Computed values

Within PET-OMat-S (machine-learned potential), rhombohedral BiRuO3 (R3c) is found to have a compression modulus of 145 GPa.

Within DFT (PBEsol), monoclinic Mo2PtNiSi4 (Pm) (lattice parameters set to Ti2PtNiSi4 values) is found to have an average nearest-neighbour interatomic distance of 2.440 Å and a mean Mo-site bond distance (CN = 10) of 2.659 Å.

trigonal YLiOSe (P3m1) was studied in DFT (PBE), where its density equals 4.131 g cm⁻³, its average nearest-neighbour interatomic distance equals 2.179 Å, its lattice parameter along the a axis equals 3.970 Å, its unit-cell edge length c equals 5.620 Å and its mean Se-site bond distance (CN = 3) equals 2.382 Å.

Within DFT-LDA, trigonal WMo2 (P-3m1) (biaxially strained by +1.2% in the (0001) plane) is found to have a calculated band gap of 0.0 eV.

wurtzite indium(III) antimonide was studied in DFT (PBEsol), where its lowest zone-center optical phonon frequency (negative if imaginary) equals 27.46 1/cm.

orthorhombic Ba2TiSnO6 (Amm2) was studied in MACE-MPA-0 (machine-learned potential), where its volume equals 14 Å^3/atom.

Within MACE-MPA-0 (machine-learned potential), hexagonal YIn2GaO6 (P-6m2) is found to have a lowest zone-center optical phonon frequency (negative if imaginary) of 64.33 1/cm.

monoclinic ordered In0.25Ga0.25Al0.5P (Pm) (sheared by +2.25% between the [001] and [100] axes) was studied in DFT (PBE), where its strain energy equals 1.216 meV atom⁻¹ and its shearing stress (τ) equals 0.796 GPa.

Within PET-MAD-S 1.6 (machine-learned potential), hexagonal ordered NaMg0.5Zn0.5 (P6_3/mmc) is found to have a shear modulus (VRH average) of 6.85 GPa, a Young's modulus (Voigt–Reuss–Hill average) of 18.42 GPa, a second-order elastic constant C11 of 32.56 GPa, a second-order elastic constant C12 of 23.76 GPa, a second-order elastic constant C13 of 12.26 GPa and a second-order elastic constant C33 of 23.52 GPa.

rhombohedral BaAl2ZrO6 (R32) was studied in r2SCAN meta-GGA, where its calculated minimum direct band gap equals 3.513 eV.

Sc2GaAlN4 (P3m1) was studied in PET-OMAD-S+D3(BJ) (machine-learned potential), where its formation energy from the elements equals -1.4 eV per atom.

Sn3N4 (I-43d) was studied in SevenNet-0+D3(BJ) (machine-learned potential), where its lowest zone-center optical phonon frequency (negative if imaginary) equals 72.48 1/cm.

Within r2SCAN meta-GGA, SnSi2Ge3 (Cm) (Imm2 order) is found to have a volume of 23 Å^3/atom.

Within PBE+D3, SbAs7 (Pm) (+0.5% biaxial strain in the (100) plane) is found to have a calculated band gap of 0.0 eV.

orthorhombic HfZr3CN3 (Amm2) (under uniaxial strain of -3.6% in the [001] direction) was studied in AM05, where its density of states within about 0.2 eV of the Fermi energy equals 0.254 states/eV per atom.

monoclinic ordered Ge0.75Si0.25 (P2/m) was studied in DFT (PBE), where its volume equals 23 Å^3/atom.